DFT results

At the GGA-PBEsol level, Si_Zn (site 2 of 5) in monoclinic ZnS in Cm (substitution level 1/15) (remark: doubtful: this method may have relaxed the cell to another structure than the given one) shows a substitution energy E_sub of 2.90 eV.
At the GGA-PBEsol level, K_Y in AlB2-type YB2 (substitution level 1/8) shows a substitution energy E_sub of 5.45 eV.
According to SevenNet-l3i5 (machine-learned potential), Cl_Te (3-fold site) in Chevrel-phase Mo3Te4 (substitution level 1/16) has a substitution energy E_sub of -0.87 eV.
According to PET-OMat-S (machine-learned potential), W_Pu in NaCl-type PuBi (substitution level 1/16) has a substitution energy E_sub of 4.24 eV.
At the GGA-PBEsol level, Sb_S (site 1 of 2) in rhombohedral GaAlS3 in R32 (substitution level 1/24) shows a substitution energy E_sub of 3.12 eV.
According to HSE06 hybrid DFT, P_Si (site 1 of 2) in monoclinic CsSiTe3 in Cc (substitution level 1/8) (remark: doubtful: it includes the strain energy of another functional's geometry) has a substitution energy E_sub of 1.51 eV.
According to optB88-vdW, Te_Se in cubic Ni3Bi2Se2 in I213 (substitution level 1/8) (remark: doubtful: it includes the strain energy of another functional's geometry) has a substitution energy E_sub of 0.54 eV.
According to DFT-LDA, Cr_Si in thortveitite-type Sc2Si2O7 (substitution level 1/8) (remark: doubtful: it includes the strain energy of another functional's geometry) has a substitution energy E_sub of 3.61 eV.